## clean TiN(100), reaction HfCl4 → HfCl3* + Cl* at a full inhibitor layer of pyridine (bound by pyridine → C5H4N* + ½ H2; 4.5 per nm²), 1.78 nm² cell, gas at 10 Pa
transition-state theory on optB88-vdW//r²SCAN+rVV10 results
remark: not checked against measurements; from a constrained structure, not a true saddle; other bonds change too; the inhibitors move aside, over an unknown barrier; the top may be a constrained point on the way into the layer; the top may be too high; with estimated vibrations
lg(k/s⁻¹) for the reaction starting from the adsorbed state, 250 °C: -6.2
log10(k_−1/s⁻¹) for the reverse step at 250 °C: 0.9
log10 of the site-normalized forward reaction rate in s⁻¹ at 250 °C, treating the reaction as irreversible: -14.7

## aminated monoclinic HfO2(001), with 3.8 bridging NH2 and 3.8 bridging OH per nm², reaction N-H* + Ru(EtCp)2 → N-Ru(EtCp)* + EtCpH (Ru(EtCp)2 = bis(ethylcyclopentadienyl)ruthenium), 1.06 nm² cell, gas at 10 Pa
transition-state theory on HSE06-D3(BJ)//r²SCAN+rVV10 results
remark: r2SCAN+rVV10 missed its lab check on sticking probabilities; crowded by its periodic images; the slab has a lower form; with estimated vibrations
lg(k/s⁻¹) for the reaction starting from the adsorbed state, 250 °C: -10.8

## clean copper (111) surface, reaction [C4H2S]H* + RuO4 → [C4H2S]ORuO2(OH)* at a full inhibitor layer of thiophene (bound by thiophene → C4H3S* + ½ H2; 4.7 per nm²), 1.48 nm² cell, gas at 10 Pa
transition-state theory on rev-vdW-DF2//r²SCAN+rVV10 results
remark: not checked against measurements; the adsorbed precursor is ionized, so this holds only at about one per cell; with estimated vibrations
lg(k/s⁻¹) for the reaction starting from the adsorbed state, 250 °C: 5.8

## clean tungsten (110) surface, reaction [C6H6N]* + HfCl4 → Cl* + [C6H6N]HfCl3* at a full inhibitor layer of aniline (bound by aniline → C6H6N* + ½ H2; 2.7 per nm²), 1.48 nm² cell, gas at 10 Pa
transition-state theory on rev-vdW-DF2//r²SCAN+rVV10 results
remark: not checked against measurements; from a constrained structure, not a true saddle; with estimated vibrations
lg(k/s⁻¹) for the reaction starting from the adsorbed state, 250 °C: 12.2
log10(k_−1/s⁻¹) for the reverse step at 250 °C: 8.3
log10 of the site-normalized forward reaction rate in s⁻¹ at 250 °C, treating the reaction as irreversible: 2.9

## clean molybdenum (110) surface, reaction [C6H17N2Si]* + Mo(MeCp)(CO)2(NO) → [C6H17N2Si]Mo(MeCp)(CO)(NO)* + CO (Mo(MeCp)(CO)2(NO) = dicarbonyl(methylcyclopentadienyl)(nitrosyl)molybdenum) at a full inhibitor layer of bis(dimethylamino)dimethylsilane (bound by SiMe2(NMe2)2 → SiC6H17N2* + ½ H2; 2.0 per nm²), 1.54 nm² cell, gas at 10 Pa
transition-state theory on r²SCAN+rVV10 results
remark: not checked against measurements; an unconfirmed saddle; with estimated vibrations
lg(k/s⁻¹) for the reaction starting from the adsorbed state, 250 °C: -11.6

## clean ruthenium (0001) surface, reaction [C6H17N2Si]* + HfCpCl3 → Cl* + [C6H17N2Si]Hf(C5H5)Cl2* (HfCpCl3 = trichloro(cyclopentadienyl)hafnium) at a full inhibitor layer of bis(dimethylamino)dimethylsilane (bound by SiMe2(NMe2)2 → SiC6H17N2* + ½ H2; 1.9 per nm²), 1.57 nm² cell, gas at 10 Pa
transition-state theory on optB88-vdW//r²SCAN+rVV10 results
remark: not checked against measurements; from a constrained structure, not a true saddle; with estimated vibrations
lg(k/s⁻¹) for the reaction starting from the adsorbed state, 250 °C: -0.5

## amorphous WO₃, OH coverage 4.1 nm⁻² (native WOx model), reaction C5H13O2Si* + H2 → C5H14O2Si + H* at a full inhibitor layer of trimethoxy(propyl)silane (bound by Si(nPr)(OMe)3 + H* → SiC5H13O2* + CH4O; 2.0 per nm²), 1.46 nm² cell, gas at 10 Pa
transition-state theory on ωB97M-V//r²SCAN+rVV10 results
remark: r2SCAN+rVV10 missed its lab check on layers' densities and losses; one patch of a glass that a learned potential made; the saddle covers only part of the step; with estimated vibrations
lg(k/s⁻¹) for the reaction starting from the adsorbed state, 250 °C: -15.5

## bare C54-phase TiSi₂(001), reaction [C2H5O]* + MoCl5 → Cl* + [C2H5O]MoCl4* at a full inhibitor layer of ethanol (bound by EtOH → C2H5O* + H*; 5.1 per nm²), less one molecule per cell,, 1.57 nm² cell, gas at 10 Pa
transition-state theory on optB88-vdW//r²SCAN+rVV10 results
remark: not checked against measurements; from a constrained structure, not a true saddle; the slab has a lower form; with estimated vibrations
lg(k/s⁻¹) for the reaction starting from the adsorbed state, 400 °C: 4.1

## OH-terminated wurtzite ZnO(0001) with a bridging hydroxyl density of 5.6 nm⁻², reaction MoCl5 → MoCl4* + Cl* at a full inhibitor layer of (dimethylamino)trimethylsilane (bound by SiMe3(NMe2) + H* → SiC3H9* + C2H7N; 2.8 per nm²), 1.44 nm² cell, gas at 10 Pa
transition-state theory on HSE06-D3(BJ)//r²SCAN+rVV10 results
remark: not checked against measurements; from a constrained structure, not a true saddle; its electronic state is in doubt; the polar slab has an unscreened field; the top may be a constrained point on the way into the layer; with estimated vibrations
lg(k/s⁻¹) for the reaction starting from the adsorbed state, 400 °C: 7.4

## bare Co(0001), reaction Hf(NMe2)4 → Hf(NMe2)3* + NMe2* (Hf(NMe2)4 = tetrakis(dimethylamido)hafnium) at a full inhibitor layer of butanal (bound by butanal → C4H7O* + ½ H2; 6.1 per nm²), 1.47 nm² cell, gas at 10 Pa
transition-state theory on optB88-vdW//r²SCAN+rVV10 results
remark: not checked against measurements; a structure isn't fully relaxed; from a constrained structure, not a true saddle; with estimated vibrations
lg(k/s⁻¹) for the reaction starting from the adsorbed state, 250 °C: -48.3

## amorphous Si3N4 with 4.3 NH2 and 4.3 NH per nm², reaction [C7H5O2]* + MoO2Cl2 → Cl* + [C7H5O2]MoO2Cl at a full inhibitor layer of benzoic acid (bound by PhCOOH + NH2* → C7H5O2* + NH3; 4.3 per nm²), less one molecule per cell,, 1.16 nm² cell, gas at 10 Pa
transition-state theory on HSE06-D3(BJ)//r²SCAN+rVV10 results
remark: not checked against measurements; an unconfirmed saddle; its edge-sharing tetrahedra may be unusually reactive; one patch of a glass that a learned potential made; the slab has a lower form; with estimated vibrations
lg(k/s⁻¹) for the reaction starting from the adsorbed state, 400 °C: -2.2

## bare NiSi(010) slab cut from the Pnma cell with b as its shortest edge, reaction Hf(NMe2)4 → Hf(NMe2)3* + NMe2* (Hf(NMe2)4 = tetrakis(dimethylamido)hafnium) at a full inhibitor layer of butanethiol (bound by BuSH → C4H9S* + H*; 4.4 per nm²), 1.13 nm² cell, gas at 10 Pa
transition-state theory on rev-vdW-DF2//r²SCAN+rVV10 results
remark: not checked against measurements; crowded by its periodic images; from a constrained structure, not a true saddle; the slab has a lower form; with estimated vibrations
lg(k/s⁻¹) for the reaction starting from the adsorbed state, 250 °C: -37.4

## Cu2O(100) with 5.6 bridging OH per nm² (a model of copper's native oxide), reaction O-[C6H11]* + Ru(EtCp)2 → O-Ru(EtCp)* + [C6H11]EtCp (Ru(EtCp)2 = bis(ethylcyclopentadienyl)ruthenium) at a full inhibitor layer of 3-hexyne (bound by hexyne + H* → C6H11*; 2.8 per nm²), less one molecule per cell,, 1.43 nm² cell, gas at 10 Pa
transition-state theory on rev-vdW-DF2//r²SCAN+rVV10 results
remark: not checked against measurements; from a constrained structure, not a true saddle; with estimated vibrations
lg(k/s⁻¹) for the reaction starting from the adsorbed state, 250 °C: -23.5

## wurtzite-type CoO(0001) surface with a bridging OH coverage of 5.7 nm⁻² (model of the native oxide of Co), reaction MoO2Cl2 → MoO2Cl* + Cl* at a full inhibitor layer of butylphosphonic acid (bound by BuPO3H2 → PC4H10O3* + H*; 2.8 per nm²), 1.40 nm² cell, gas at 10 Pa
transition-state theory on optB88-vdW//r²SCAN+rVV10 results
remark: not checked against measurements; this method nearly closes the oxide's gap; with estimated vibrations
lg(k/s⁻¹) for the reaction starting from the adsorbed state, 400 °C: 4.6

## bare Pt(111), reaction MoO2Cl2 → MoO2Cl* + Cl* at a full inhibitor layer of butylphosphonic acid (bound by BuPO3H2 → PC4H10O3* + ½ H2; 4.8 per nm²), 1.67 nm² cell, gas at 10 Pa
transition-state theory on rev-vdW-DF2//r²SCAN+rVV10 results
remark: not checked against measurements; from a constrained structure, not a true saddle; the top may be a constrained point on the way into the layer; with estimated vibrations
lg(k/s⁻¹) for the reaction starting from the adsorbed state, 400 °C: 0.9

## hydroxylated (0001) face of hexagonal La₂O₃ at an areal OH density of 10.0 nm⁻², reaction HfCl4 → HfCl3* + Cl* at a full inhibitor layer of aniline (bound by aniline + OH* → C6H6N* + H2O; 3.3 per nm²), less one molecule per cell,, 1.20 nm² cell, gas at 10 Pa
transition-state theory on rev-vdW-DF2//r²SCAN+rVV10 results
remark: not checked against measurements; from a constrained structure, not a true saddle; the inhibitors move aside, over an unknown barrier; the slab has a lower form; the surface has many forms, and lower ones may exist; with estimated vibrations
lg(k/s⁻¹) for the reaction starting from the adsorbed state, 250 °C: 8.1